Calculated properties

| Formula | Space group | Method | Remark | Formation energy [eV per atom] | expt. |
|---|---|---|---|---|---|
| C3Si2Sn | P3m1 | PET-OMAD-S (machine-learned potential) | doubtful: it includes the strain energy of another functional's geometry | 0.61 | - |
| AlCuPt | P3m1 | r2SCAN+rVV10 | doubtful: it includes the strain energy of another functional's geometry | -0.35 | - |
| CdSe2Sn | P4/nmm | rev-vdW-DF2 | - | -0.24 | - |
| 4H-silicon carbide | P63mc | DFT-LDA | - | -0.26 | formation enthalpy -66.6 kJ/mol (4H) |
| ordered Hf0.5Zr0.5O2 | P21/c | LAK | doubtful: it includes the strain energy of another functional's geometry | -3.86 | - |
| Hf2ZrCN2 | I4/mmm | DFT (PBE) | doubtful: it includes the strain energy of another functional's geometry | -1.49 | - |
| AlAsErMn2 | I4mm | DFT (PBEsol) | - | -0.37 | - |
| aluminum antimonide (AlSb) | Pa-3 | DFT (PBEsol) | - | -0.03 | AlSb (F-43m): formation enthalpy -12.034 kcal/mol (298 K) |
| LiNaNbO2 | P3m1 | DFT (PBEsol) | doubtful: it includes the strain energy of another functional's geometry | -1.75 | - |
| Al3As2BiO12 | C2 | PW91 | doubtful: it includes the strain energy of another functional's geometry | -1.82 | - |
| AlLiO6Sn2 | P4/mmm | SevenNet-0 (machine-learned potential) | - | -1.27 | - |
| GaAl4N5 | Imm2 | MACE-MPA-0+D3(BJ) (machine-learned potential) | - | -1.36 | - |